DFT results

* Pt₂ScY (P2₁/m): r²SCAN N(E_F) 0.54 per eV per atom
* ordered NiSe₀.₅S₀.₅ (Cmm2): r²SCAN N(E_F) 1.01 per eV per atom
* CaInBi4 (Cmcm): r2SCAN+rVV10 N(E_F) 0.56 per eV per atom
* B20 CoGe (P213): r²SCAN N(E_F) 0.25 per eV per atom
* Sr4Ir2Zn3 (C2/m): r²SCAN N(E_F) 0.52 per eV per atom
* Ga₂Ni₂Sr (Fddd): r²SCAN N(E_F) 0.52 per eV per atom
* Ag₂RuY₂ (I4/mmm): r²SCAN N(E_F) 0.40 per eV per atom
* V₂CuSe₄ (Fd3̄m): r²SCAN N(E_F) 0.61 per eV per atom